First-principles data

Q: What does HISS give for H interstitial defect in amorphous InGaZnO4, cooling rate = 270 K/ps (sample mean, E_F at the conduction-band edge, referenced to ½H2) (remark: a learned potential made the glass; the activation energy is too high, to judge by measurements)?
A: The E_f + E_m (lowest formation energy, long-range migration barrier), q = +1 is 0.61 eV.